{"formula": "α-cristobalite SiO₂(101) with 4.9 Q³ silanols/nm²", "case": "N atom (in C10H29N4Ta; bonded to 2 C and Ta) of reacted Ta(NtBu)(NMe2)3 (turned into C10H29N4Ta (with H2 from the slab, on O)), adsorbed at an areal density of 0.61/nm²", "xc": "r2SCAN on r2SCAN+rVV10 geometries", "remark": "other products may be lower", "Bader charge on N in the ground state [e]": -1.25, "N Bader charge (core-hole state, incl. hole charge) [e]": -1.18, "adsorbate's uptake of Bader electrons in response to core ionisation (overstates the charge transfer)": 0.14}
{"formula": "β-Si3N4(0001) with 6.0 NH2 and 6.0 NH per nm²", "case": "surface N atom (bonded to Si, and to Mo of the adsorbate; accepting an H bond from N; 0.1 Å below the adsorbate-free surface's top heavy atom) beside the adsorbed product of the step N-H* + MoF6 → N-MoF5* + HF, coverage 0.67 per nm²", "xc": "r2SCAN on r2SCAN+rVV10 geometries", "remark": "the product may have lower forms; less sure, as electrons probably drifted into a level that the hole pulls down", "N Bader charge (core-hole state, incl. hole charge) [e]": -1.25}
{"formula": "AlN(0001) with NH₂ (θ = 3/4) and NH₃ (θ = 1/4) coadsorbed on separate top-layer Al atoms", "case": "surface N atom (bonded to H, N and Al; accepting 2 H bonds from N, donating an H bond to N; level with the adsorbate-free surface's top heavy atom) beside reacted XeF2 (split into Xe (with no bond to the surface), F (with no bond to the surface) and F (on Al)), adsorbed at an areal density of 1.00/nm²", "xc": "r2SCAN on r2SCAN+rVV10 geometries", "remark": "the slab has an unscreened polarization field; other products may be lower", "Bader charge on N in the ground state [e]": -1.17, "N Bader charge (core-hole state, incl. hole charge) [e]": -1.05}